Calculated properties

r²SCAN+rVV10 with HSE06 band edges predicts that Pbam Ru5Si3(110) on P-3m1 MgI2(0001) (remark: this method failed a lab check: a barrier's change between two metals on one substrate) has an electron injection barrier of 0.992 eV and a hole injection barrier of 3.15 eV.
r²SCAN+rVV10 with HSE06 band edges gives WS2 monolayer on a PtTe2 electrode (remark: this method failed a lab check: a barrier's change between two contacts, against spectra) an electron injection barrier of 0.627 eV and a hole injection barrier of 1.44 eV.
r²SCAN with HSE06 band edges predicts that the GaP(110)/Sc interface (remark: this method failed a lab check: a barrier's change between two contacts on one III–V crystal; this method failed a lab check: a barrier's change between two nitrides or other such compounds on Si or Ge) has an electron injection barrier of 0.971 eV and a hole injection barrier of 1.26 eV.
r²SCAN+rVV10 with HSE06 band edges gives cubic Cs(110) on 4H SiC(11-20) (remark: this method failed a lab check: a barrier's change between two metals on one substrate) an electron injection barrier of 0.959 eV and a hole injection barrier of 2.18 eV.
r²SCAN with hybrid band edges predicts that amorphous Al0.5P0.5O1.22N0.52 on 4H-SiC (remark: a learned potential made the glass; this method failed a lab check: barrier for electrons) has a conduction-band offset (Al0.5P0.5O1.22N0.52 minus 4H-SiC) of 2.25 eV.
r²SCAN+rVV10 with HSE06 band edges gives tetragonal La2BiO2(101) on cubic GaP(100) (remark: this method failed a lab check: a barrier's change between two metals on one substrate) an electron injection barrier of 1.86 eV and a hole injection barrier of 0.353 eV.
r²SCAN with HSE06 band edges predicts that the In2AsP(110)/IrGe interface (remark: this method failed a lab check: a barrier's change between two contacts on one III–V crystal; this method failed a lab check: a barrier's change between two nitrides or other such compounds on Si or Ge) has an electron injection barrier of -0.0344 eV and a hole injection barrier of 0.785 eV.
r²SCAN+rVV10 with HSE06 band edges predicts that orthorhombic Pd3B(010) on tetragonal AgYTe2(100) (remark: this method failed a lab check: a barrier's change between two metals on one substrate) has an electron injection barrier of 0.731 eV and a hole injection barrier of 0.706 eV.
r²SCAN with HSE06 band edges gives the Si(110)/Pb interface an electron injection barrier of 0.713 eV and a hole injection barrier of 0.406 eV. Experimentally, Pb on Si has a Schottky barrier for electrons of 0.67 eV ((111) face, (7x7) interface, laterally homogeneous, I/V) and a Schottky barrier for holes of 0.55 eV (300 K, p-type).
r²SCAN+rVV10 with HSE06 band edges gives hexagonal Ru(10-10) on tetragonal BaO2(001) (remark: this method failed a lab check: a barrier's change between two metals on one substrate) an electron injection barrier of 3.04 eV and a hole injection barrier of 0.815 eV.
r²SCAN with hybrid band edges predicts that the 4H-SiC–amorphous BYO3 interface (remark: a learned potential made the glass; this method failed a lab check: barrier for electrons) has a conduction-band offset (BYO3 minus 4H-SiC) of 1.45 eV.
r²SCAN+rVV10 with HSE06 band edges predicts that cubic Cu(111) on rhombohedral Ba3V2O8(0001) (remark: this method failed a lab check: a barrier's change between two metals on one substrate) has an electron injection barrier of 3.41 eV and a hole injection barrier of 1.93 eV.
r²SCAN+rVV10 with HSE06 band edges predicts that tetragonal In(101) on trigonal La2O3(0001) (remark: this method failed a lab check: a barrier's change between two metals on one substrate) has an electron injection barrier of 2.06 eV and a hole injection barrier of 3.22 eV.
r²SCAN+rVV10 with HSE06 band edges gives TaN(11-20) [P-62m] on tetragonal NaMgAs(001) (remark: this method failed a lab check: a barrier's change between two metals on one substrate) an electron injection barrier of 1.69 eV and a hole injection barrier of 0.0701 eV.
r²SCAN+rVV10 with HSE06 band edges predicts that the BaO-ended BaZrO3(001)/Pt(001) interface has an electron injection barrier of 2.06 eV.
r²SCAN with HSE06 band edges gives the CdS(10-10)/Cu interface (remark: this method failed a lab check: a barrier's change between two contacts on one III–V crystal; this method failed a lab check: a barrier's change between two nitrides or other such compounds on Si or Ge) an electron injection barrier of 0.192 eV and a hole injection barrier of 1.97 eV. As measured, Cu on CdS has a Schottky barrier for electrons of 0.5 eV (300 K, n-type, chemically prepared surface, photoelectric).
r²SCAN+rVV10 with HSE06 band edges predicts that P63/mmc Ti(0001) on Pnma CaTiO3(100) (remark: this method failed a lab check: a barrier's change between two metals on one substrate) has an electron injection barrier of 0.159 eV and a hole injection barrier of 3.77 eV.
r²SCAN+rVV10 with HSE06 band edges gives PtS2 monolayer on a Nb2CS2 electrode (remark: this method failed a lab check: a barrier's change between two contacts, against spectra) an electron injection barrier of 1.48 eV and a hole injection barrier of 1.17 eV.
r²SCAN+rVV10 with HSE06 band edges gives Sb2Te3 monolayer on a Ti2CCl2 electrode (remark: this method failed a lab check: a barrier's change between two contacts, against spectra) an electron injection barrier of 0.261 eV and a hole injection barrier of 0.473 eV.
r²SCAN+rVV10 with HSE06 band edges gives cubic Al(100) on cubic KTaO3(100) (remark: this method failed a lab check: a barrier's change between two metals on one substrate) an electron injection barrier of -0.164 eV and a hole injection barrier of 3.59 eV.
r²SCAN with HSE06 band edges gives the InP(110)/Sn interface (remark: this method failed a lab check: a barrier's change between two contacts on one III–V crystal; this method failed a lab check: a barrier's change between two nitrides or other such compounds on Si or Ge) an electron injection barrier of 0.324 eV and a hole injection barrier of 1.01 eV. Experimentally, Sn on InP has a Schottky barrier for electrons of 0.35 eV (300 K, n-type, highest reported value).
r²SCAN+rVV10 with HSE06 band edges gives orthorhombic Cu3Al(001) on trigonal MgCl2(0001) (remark: this method failed a lab check: a barrier's change between two metals on one substrate) an electron injection barrier of 2.25 eV and a hole injection barrier of 4.75 eV.
r²SCAN+rVV10 with HSE06 band edges predicts that Fm-3m Al(100) on Fd-3m ZnAl2O4(110), fit 4 (remark: this method failed a lab check: a barrier's change between two metals on one substrate) has an electron injection barrier of 1.89 eV and a hole injection barrier of 4.15 eV.
r²SCAN with HSE06 band edges predicts that the SiGe(110)/IrGe interface has an electron injection barrier of 0.856 eV and a hole injection barrier of 0.178 eV.